Computed values

[r²SCAN+rVV10] ScVO4 (P2/c), (010) surface, 15.6 Å film: valence band maximum below the vacuum level = 7.93 eV